{"compound": "Cd2Mn3O8", "space_group": "C2/m", "system": "(100) surface, ending in Cd over 4 O", "method": "r²SCAN+U", "outward displacement of the outermost Cd atoms relative to the slab centre [angstrom]": -0.52}
{"compound": "Bi4SiTe7", "space_group": "P-3m1, no. 164", "system": "(0001) slab, terminated by Te over Bi and Te", "method": "r²SCAN+rVV10", "surface energy γ̄ (mean of top and bottom surfaces) [J/m^2]": 0.16, "cleavage energy per unit area [meV/Å^2]": 19.7, "mean direction-averaged surface stress (tensile positive) [N/m]": 0.2}
{"compound": "Cl2O7Sm2Ta2", "space_group": "C2/m, no. 12", "system": "(100) slab, terminated by Cl (out of OCl) over Sm, O (out of OCl) and O", "method": "r2SCAN", "remark": "4f levels left out", "mean in-plane tensile surface stress [N/m]": 1.0}
{"compound": "ordered CaZr0.5Ti0.5N2", "space_group": "P2/m, no. 10", "system": "(10-1) slab, terminated by N over CaZr, from the bulk band edges", "method": "HSE06", "conduction band minimum below the vacuum level [eV]": 2.30}